Within r2SCAN+U+rVV10 shifted to the HSE06 gap, MoO(AsO4) (P4/n) is found to have a long-wavelength refractive index of 2.15, a high-frequency dielectric constant ε∞ of 4.61, an index of refraction at 589 nm of 2.24, an optical birefringence (λ → ∞) of 0.076, a birefringence at 589 nm of 0.062 and an Abbe's number of 15.

TlGdW2O8 (C2/c) was studied in r2SCAN shifted to the HSE06 gap, where its long-wavelength refractive index equals 2.23, its high-frequency dielectric constant ε∞ equals 4.98, its index of refraction at 589 nm equals 2.30, its optical birefringence (λ → ∞) equals 0.065, its birefringence at 589 nm equals 0.071 and its Abbe's number equals 24.

Within r2SCAN shifted to the HSE06 gap, Th(SeO3)2 (P21/c) is found to have a long-wavelength refractive index of 1.89, a high-frequency dielectric constant ε∞ of 3.57, an index of refraction at 589 nm of 1.92, an optical birefringence (λ → ∞) of 0.080, a birefringence at 589 nm of 0.086 and an Abbe's number of 40.

Within r2SCAN shifted to the HSE06 gap, K2Ru(NO)(NO2)2Cl3 (P21/m) is found to have a long-wavelength refractive index of 1.89, a high-frequency dielectric constant ε∞ of 3.56, an index of refraction at 589 nm of 1.97, an optical birefringence (λ → ∞) of 0.370, a birefringence at 589 nm of 0.439 and an Abbe's number of 14.

RbPb2LaBr8 (P2/m) was studied in r2SCAN+rVV10 shifted to the HSE06 gap, where its long-wavelength refractive index equals 1.96, its high-frequency dielectric constant ε∞ equals 3.83, its index of refraction at 589 nm equals 2.03, its optical birefringence (λ → ∞) equals 0.066, its birefringence at 589 nm equals 0.074 and its Abbe's number equals 18.

Cs3AuSe2 (R-3c) was studied in r2SCAN+rVV10 shifted to the HSE06 gap, where its long-wavelength refractive index equals 1.98, its high-frequency dielectric constant ε∞ equals 3.92, its index of refraction at 589 nm equals 2.08, its optical birefringence (λ → ∞) equals 0.272, its birefringence at 589 nm equals 0.340 and its Abbe's number equals 13.

LaPu2N4 (Cmc21) was studied in r2SCAN shifted to the HSE06 gap, where its long-wavelength refractive index equals 3.39, its high-frequency dielectric constant ε∞ equals 11.5, its index of refraction at 589 nm equals 3.38, its optical birefringence (λ → ∞) equals 0.303, its birefringence at 589 nm equals 0.704 and its direct absorption edge (α = 1 μm⁻¹) equals 1.12 eV.

TlSr2SbO6 (P21/c) was studied in r2SCAN shifted to the HSE06 gap, where its long-wavelength refractive index equals 2.09, its high-frequency dielectric constant ε∞ equals 4.36, its index of refraction at 589 nm equals 2.20, its optical birefringence (λ → ∞) equals 0.005, its birefringence at 589 nm equals 0.002 and its direct absorption edge (α = 1 μm⁻¹) equals 2.87 eV.